MACE-MPA-0 (machine-learned potential) run on GdFeO3-type TiYO3 finished: formation energy per atom = -3.4 eV/atom
DFT-PBEsol run on AgInAsCl [P3m1] finished: formation energy per atom = -0.3 eV/atom
DFT-PBEsol run on Li2CdSnGe2 [R3m] finished: formation energy per atom = -0.2 eV/atom
PBE+D3(BJ)+SOC run on Sr2RbKCl6 [Cmmm, #65] (remark: doubtful: it includes the strain energy of another functional's geometry) finished: formation energy per atom = -2.5 eV/atom